thermal ALD of Mo on Mo(111) from Mo((CH3)3CN)2(N(CH3)2)2, then O3, then H2 (doses: 10 Pa for 2 s then 100 Pa for 10 s then 100 Pa for 10 s, with 5 s purges) was studied in a mean-field microkinetic model on rev-vdW-DF2 (worse than guessing on published processes) (remark: this model missed its lab check; the model has no sink for the precursor's carbon, so any that stays limits growth; no sign that the precursor is stable; saturation is unsure, as dense layers rebuild the surface; rests on which adsorbates are assumed to crowd each other; the precursor may go on decomposing, so the real window may end far lower; the film may be impure; by-products leave only because the model's crowding weakens their binding), where its T_max of the ALD window (temperature scan from 50 to 400 °C) equals 400 °C. thermal ALD of Rh on Rh(111) using (EtCp)Rh(CO)2 followed by H2 (doses: 10 Pa for 2 s then 100 Pa for 10 s, with 5 s purges) was studied in a mean-field microkinetic model on r2SCAN+rVV10//rev-vdW-DF2 (worse than guessing on published processes) (remark: this model missed its lab check; the model has no sink for the precursor's carbon, so any that stays limits growth; no sign that the precursor is stable; the slab's lower magnetic state isn't used; the window has gaps), where its T_max of the ALD window (temperature scan from 50 to 400 °C) equals 400 °C. Within a mean-field microkinetic model on rev-vdW-DF2 (worse than guessing on published processes), two-step Ir-on-Ir(211) thermal ALD (first Ir(MeCp)(1,3-cyclohexadiene), then N2H4) (doses: 10 Pa for 2 s then 100 Pa for 10 s, with 5 s purges, chd: 1,3-cyclohexadiene) (remark: this model missed its lab check; every site acts as a step edge in the model; the precursor already loosens a ligand as it lands; the model has no sink for the precursor's carbon, so any that stays limits growth; no sign that the precursor is stable; rests on which adsorbates are assumed to crowd each other; the precursor may go on decomposing, so the real window may end far lower; the film may be impure; by-products leave only because the model's crowding weakens their binding; near this end, growth that counts as self-limited may still rise with the dose) is found to have a T_max of the ALD window (temperature scan from 50 to 400 °C) of 400 °C. plasma-free ALD of Ru metal on Ru(0001) with [RuCl2(CO)3]2 and Si2H6 (doses: 10 Pa for 2 s then 100 Pa for 10 s, with 5 s purges) was studied in a mean-field microkinetic model on rev-vdW-DF2 (worse than guessing on published processes) (remark: this model missed its lab check; the model has no sink for the precursor's carbon, so any that stays limits growth; no sign that the precursor is stable; some by-products' volatility is assumed; rests on which adsorbates are assumed to crowd each other; the film may be impure; by-products leave only because the model's crowding weakens their binding), where its T_max of the ALD window (temperature scan from 50 to 400 °C) equals 350 °C.